First-principles data

According to CCSD(T)//ωB97X-D3(BJ), Cl⁺ fragment ion production via e⁻ + PHCl2 → PHCl + Cl⁺ + 2e⁻ in the gas phase (remark: not checked against measurements) has a thermochemical onset at 0 K of 16.17 eV.
According to CCSD(T)//ωB97X-D3(BJ), the electron-induced dipolar dissociation of gaseous CH2FBr into H⁻ and CHFBr⁺ (remark: not checked against measurements) has a thermochemical onset at 0 K of 11.80 eV.
According to ωB97M-V//ωB97X-D3(BJ), the gas-phase ion-pair formation e⁻ + Rh(C4H6) → Rh⁻ + 1,3-C4H6⁺ + e⁻ (ligand: butadiene) (remark: not checked against measurements; an atom's spin-orbit lowering may be too small) has a thermochemical onset at 0 K of 9.85 eV.
At the r²SCAN-D4//ωB97X-D3(BJ) level, dissociative electron attachment to gas-phase TiCl3(NH2) yielding Cl⁻ and TiCl2(NH2) (remark: not checked against measurements) shows a thermochemical onset at 0 K of 0.70 eV.
At the ωB97M-V//ωB97X-D3(BJ) level, the gas-phase electron–SeOF4 collision process yielding the SeOF3⁺ fragment ion, a neutral F atom and 2 free electrons (remark: not checked against measurements) shows a thermochemical onset at 0 K of 13.32 eV.
According to PBE0-D3(BJ)//ωB97X-D3(BJ), the gas-phase dissociative ionization e⁻ + Si(iBu)Cl3 → Si(iBu)Cl2⁺ + Cl + 2 e⁻ (remark: not checked against measurements) has a thermochemical onset at 0 K of 11.61 eV.
At the r²SCAN-D4//ωB97X-D3(BJ) level, the gas-phase dissociative ionization e⁻ + InF3(NHMe2) → InF2(NHMe2)⁺ + F + 2 e⁻ (remark: not checked against measurements) shows a thermochemical onset at 0 K of 12.06 eV.
At the ωB97M-V//ωB97X-D3(BJ) level, the gas-phase dissociative ionization e⁻ + RhCp(CO)(NCMe) → RhCp(CO) + MeCN⁺ + 2 e⁻ (NCMe: acetonitrile) (remark: not checked against measurements; a ground state's spin is unsure) shows a thermochemical onset at 0 K of 13.12 eV.
According to ωB97M-V//ωB97X-D3(BJ), the ionizing electron collision that splits a free BI molecule to give I + B⁺ + 2e (remark: not checked against measurements) has a thermochemical onset at 0 K of 11.60 eV.
At the ωB97M-V//ωB97X-D3(BJ) level, the gas-phase dissociative electron attachment e⁻ + ReO3Me → ReO3⁻ + CH3 (remark: not checked against measurements) shows a thermochemical onset at 0 K of -0.17 eV.
According to PBE0-D3(BJ)//ωB97X-D3(BJ), the gas-phase dissociative electron attachment e⁻ + SiMe2(OEt) → SiMe2⁻ + OEt (remark: not checked against measurements; a structure keeps a stray imaginary mode) has a thermochemical onset at 0 K of 3.17 eV.
According to ωB97M-V//ωB97X-D3(BJ), the gas-phase electron–BH2(OH) collision process yielding the BH(OH)⁺ fragment ion, a neutral H atom and 2 free electrons (remark: not checked against measurements) has a thermochemical onset at 0 K of 11.28 eV.
At the B2GP-PLYP-D3(BJ)//ωB97X-D3(BJ) level, the gas-phase dissociative electron attachment e⁻ + MoCp(allyl)(CO) → MoCp(allyl)⁻ + CO (remark: not checked against measurements; a ground state's spin is unsure) shows a thermochemical onset at 0 K of 1.27 eV.
According to ωB97M-V//ωB97X-D3(BJ), the gas-phase ion-pair formation e⁻ + Si(OH)2(OMe)2 → Si(OH)(OMe)2⁺ + OH⁻ + e⁻ (remark: not checked against measurements) has a thermochemical onset at 0 K of 10.37 eV.
According to ωB97M-V//ωB97X-D3(BJ), the gas-phase dissociative electron attachment e⁻ + SnClI2 → SnClI + I⁻ (remark: not checked against measurements) has a thermochemical onset at 0 K of -2.08 eV.
According to r²SCAN-D4//ωB97X-D3(BJ), the gas-phase electron–BHFCl collision process yielding the BHF⁺ fragment ion, a neutral Cl atom and 2 free electrons (remark: not checked against measurements) has a thermochemical onset at 0 K of 13.38 eV.
According to ωB97M-V//ωB97X-D3(BJ), the gas-phase dissociative ionization e⁻ + ZnH(NiPr2) → Zn(NiPr2)⁺ + H + 2 e⁻ (remark: not checked against measurements; a ground state's spin is unsure) has a thermochemical onset at 0 K of 10.52 eV.
At the B2GP-PLYP-D3(BJ)//ωB97X-D3(BJ) level, the gas-phase dissociative electron attachment e⁻ + c-C4H2F4 → C4HF4 (SMILES FC1(F)[C]=CC1(F)F) + H⁻ (parent molecule: 3,3,4,4-tetrafluorocyclobutene) (remark: not checked against measurements) shows a thermochemical onset at 0 K of 4.44 eV.
At the CCSD(T)//ωB97X-D3(BJ) level, dissociative electron attachment to gas-phase MoCl2(CO) yielding Cl⁻ and MoCl(CO) (remark: not checked against measurements; a ground state's spin is unsure) shows a thermochemical onset at 0 K of -0.04 eV.
At the CCSD(T)//ωB97X-D3(BJ) level, the Zr(OH)3⁺ + OH⁻ channel in the electron-impact ion-pair dissociation of gas-phase Zr(OH)4 (remark: not checked against measurements) shows a thermochemical onset at 0 K of 10.03 eV.
According to B2GP-PLYP-D3(BJ)//ωB97X-D3(BJ), the gas-phase dissociative ionization e⁻ + IrCp(C2Me2)(CO) → IrCp(CO) + MeC≡CMe⁺ + 2 e⁻ (C2Me2: 2-butyne) (remark: not checked against measurements; a ground state's spin is unsure) has a thermochemical onset at 0 K of 12.17 eV.
At the PBE0-D3(BJ)//ωB97X-D3(BJ) level, the electron-induced ion-pair dissociation of gaseous MnI(CO) into CO⁺ and MnI⁻ (remark: not checked against measurements) shows a thermochemical onset at 0 K of 13.36 eV.
According to r²SCAN-D4//ωB97X-D3(BJ), the gas-phase ion-pair formation e⁻ + Rh(C5Me5)(CO) → Rh(CO)⁻ + C5Me5⁺ + e⁻ (remark: not checked against measurements; a ground state's spin is unsure) has a thermochemical onset at 0 K of 8.19 eV.
According to PBE0-D3(BJ)//ωB97X-D3(BJ), the gas-phase ion-pair formation e⁻ + InH2Me → InH2⁺ + CH3⁻ + e⁻ (remark: not checked against measurements) has a thermochemical onset at 0 K of 9.41 eV.